formula; space group; functional; a-axis lattice constant [Å]; lattice parameter c [Å]
Nb2Ti3HfN6; P4/mmm; DFT (r2SCAN); 3.085; 13.04